Simulation summary

Formula  System  Method  Remark  Result
wurtzite AlN with Zn on 16.7% of the cation sites and Si on 16.7% of the cation sites  stress-free, one quasi-random Al32Zn8Si8N48 cell, uniform polarization reversal through the layered hexagonal structure  HSE06 on r²SCAN+rVV10 geometries  -  calculated energy gap (at the transition state) 3.52 eV
single hydrogen atom on the (111) face of silver  -  transition-state theory on RPBE with r²SCAN+rVV10's prefactor  the same calculation in r2SCAN+rVV10 missed its lab check on barriers; only a scale, as the barrier is under 3 kT  surface-diffusion hop rate per path, lowest-barrier direction, 250 °C 1.3e+12 s⁻¹; surface-diffusion hop rate per path, lowest-barrier direction, 400 °C 2.2e+12 s⁻¹
HfO2 (polar orthorhombic, No. 29) doped with La on 6.25% of cation sites and F on 3.12% of anion sites  stress-free, one quasi-random Hf30La2O62F2 cell, single domain, axis 1 the long one and 3 along the polarization as counted from fluorite  HSE06  not checked against measurements  stiffness coefficient C11 324 GPa; stiffness coefficient C22 395 GPa; stiffness coefficient C33 392 GPa; stiffness coefficient C23 133 GPa; stiffness coefficient C13 97 GPa; stiffness coefficient C12 131 GPa
Ca-doped antipolar orthorhombic Pbca Hf0.5Zr0.5O2 with 3.12% Ca on the cation sites and 1.56% charge-compensating O vacancies on the O sites  clamped to the polar phase's (111) plane at -1% biaxial strain, in its own lowest orientation, one quasi-random Zr16Hf15CaO63 cell  PBEsol  not checked against measurements  total energy difference with respect to the Pca2_1 ferroelectric film -14.9 meV per formula unit
the reaction (Cp)* → CHCHCHCHCH* on Rh(111)  -  rev-vdW-DF2  this method missed its lab check  activation energy from the adsorbed reactant 1.14 eV
zinc-blende SiGe  F_i, an ordered alloy, charge -1, atom: Ge with 4 Si at 2.41 to 2.52 Å, 4.4 Å from the defect  r²SCAN ΔSCF  such values missed their lab check; one k-point can split like atoms by about 0.3 eV  Ge 2p binding energy shift with respect to the pristine bulk -0.59 eV; initial-state Ge 2p binding-energy shift with respect to the pristine crystal -0.56 eV; final-state contribution to the Ge 2p core-level shift relative to the perfect crystal -0.03 eV
an extra Ru atom in amorphous Ta50C25N25  relaxed from the largest voids, mean over sites  r2SCAN  a learned potential made the glass  net atomic charge of Ru at its resting site from Bader analysis -0.20 e; V_Bader(Ru) at the energy minimum 15.2 Å³; magnetic moment of Ru at rest 0.0 Bohr magnetons; d_min(Ru–X) at rest, X = any neighbouring atom 2.10 Å
amorphous In-Ga-Zn-O (In:Ga:Zn = 4:1:1)  O atom (bonded to 3 In and 1 Zn; 3.90 Å from the defect) at an O vacancy holding two H (charge 0; as two H on metals; the missing O was bonded to 3 In and 1 Ga; nearest metals In at 2.2 Å, In at 2.2 Å, In at 2.2 Å, Ga at 2.3 Å and In at 3.1 Å)  r2SCAN  such values missed their lab check; a learned potential made the glass  ¹⁷O quadrupole coupling C_Q (eQV_zz/h) 1.58 MHz; quadrupolar asymmetry parameter ηQ 0.69